Calculated properties

a shorted capacitor of polar (Pca21) Hf0.5Zr0.5O2 (001) between W(110) electrodes, 8 cation planes thick, ordered alloy, bcc W strained to fit the film, single domain, polarization counted from cubic fluorite, with Si in place of all the outermost cations at its top interface by RPBE on r2SCAN+rVV10 geometries (remark: not checked against measurements; an interface reacted) → difference between the polarities in the two interfaces' mean electron barrier (polarized up minus down) -0.45 eV, energy difference between the polarities (polarized up minus down) 0.29 J/m²